Simulation summary

CoCl2(10-14) plus one CoCl2 unit, reaction Co(TMEDA)* + 2 Cl* → CoCl2(TMEDA)(g) (TMEDA = tetramethylethylenediamine) at the added Co atom (originally bonded to 4 Cl), lateral cell area of 1.49 nm² by ωB97M-V//r2SCAN+rVV10 (remark: not checked against measurements) => energy required for desorption of the etch product 1.88 eV
β-phase ZrF4(100) with a single added ZrF4 unit, reaction Zr(PMe3)2* + 4 F* → ZrF4(PMe3)2(g) at the added Zr atom (originally bonded to 6 F), lateral cell area of 1.54 nm² by ωB97M-V//r2SCAN+rVV10 (remark: not checked against measurements; a state may be metastable) => energy required for desorption of the etch product 3.00 eV